Computed values

Calculations on Sb on La's site in hexagonal La2O3 (P-3m1) (charge 0, atom: Sb with 4 O at 2.05 to 2.14 Å, part of the defect) with PBEsol ΔSCF on r2SCAN geometries (remark: such values missed their lab check, which had only other elements) yield a Sb 3d core-level binding energy shift relative to substitutional Sb on the La site in charge state +2 of -0.60 eV.

Calculations on gaseous CoCp(CO)2 (name: dicarbonyl(cyclopentadienyl)cobalt) with CCSD(T)//ωB97X-D3(BJ) (remark: not checked against measurements) yield an adiabatic electron affinity E_ea of 0.24 eV and a VDE (anion) of 1.05 eV.

With r2SCAN+rVV10, we obtain for single Cr atom on unsupported 1H-phase WS₂ monolayer with a W vacancy and three of the S atoms bonded to it also missing, cut from the upper face (at the transition state for passing through) a sheet deformation energy of 1.46 eV.

With HSE06 on r2SCAN+rVV10 geometries, we obtain for Ca-Ta codoped zincblende GaN with 25% and 12.5% of the cations replaced, respectively (stress-free, one quasi-random Ga30Ca12Ta6N48 cell) (remark: not checked against measurements) a highest occupied level relative to that of the wurtzite phase, aligned at the anions of 0.00 eV and a CBM relative to wurtzite CBM (aligned at the anions) of -0.19 eV.

With r2SCAN+rVV10, we obtain for polar orthorhombic (Pca21) HfO2 with In on 6.25% of the cation sites and compensating vacancies on 1.56% of the O sites ((111) film at +2% biaxial strain, one quasi-random Hf30In2O63 cell, single domain, axis 1 the long one and 3 along the polarization as counted from fluorite) (remark: not checked against measurements) an elastic stiffness coefficient c11 (Voigt notation) of 311 GPa, an elastic stiffness coefficient c22 (Voigt notation) of 382 GPa, an elastic stiffness coefficient c33 (Voigt notation) of 386 GPa, an elastic stiffness coefficient c23 (Voigt notation) of 118 GPa, an elastic stiffness coefficient c13 (Voigt notation) of 86 GPa and an elastic stiffness coefficient c12 (Voigt notation) of 114 GPa.

With ωB97X-D3(BJ), we obtain for gaseous SnMe(NMe2)2⁻ (singlet, anion of: bis(dimethylamido)(methyl)tin) a centre-to-ligand Sn–C distance of 2.217 Å, a centre-to-ligand Sn–N distance of 2.142 Å, a minimum C-Sn-N angle of 94 °, a largest carbon–tin–nitrogen bond angle of 95 ° and a ∠N–Sn–N of 99 °.

With harmonic transition-state theory on RPBE//rev-vdW-DF2, we obtain for the reaction BOC(CH3)(CHC(CH3)(O))* → acac* + B* on Cu(111) (acac: acetylacetonate) a 200 °C forward rate constant, log10(k/s⁻¹) of -11.6, a 300 °C forward rate constant, log10(k/s⁻¹) of -7.4, a 400 °C forward rate constant, log10(k/s⁻¹) of -4.4 and a log10 of the reverse rate coefficient in s⁻¹ per surface site at 300 °C, for unit coverages of the reacting species of 10.7.

Calculations on rock-salt MgO with 1 Be for Mg in 16 formula units ((001) film clamped to the lattice of VN, space group Cm, pseudocubic axes a ≤ b) with r2SCAN+rVV10 (remark: not checked against measurements) yield a lattice parameter along the a axis of 4.095 Å, a unit-cell edge length b of 4.095 Å, a cell parameter along the c axis of 4.225 Å, a volume per formula unit of 17.71 Å^3 and a maximum absolute deviation of the lattice angles α, β, γ from 90° of 0.2 °.